Calculated properties

NiSnOS in P-1
functional: r2SCAN
conduction-band effective mass at 10° from [1−10]: 0.71 m0
conduction-band effective mass at 12° from [110]: 0.91 m0
me* at 15° from the ab-plane normal: 3.9 m0